DFT results

DFT-LDA predicts that ordered Cs0.5Rb0.5Te in Pmc21, no. 26 (biaxially strained by +1% in the (001) plane) has a volume of 38.9 Å³ per atom.
HISS gives PbZn3Se2Te2 in Cm a volume of 28.3 Å³ per atom.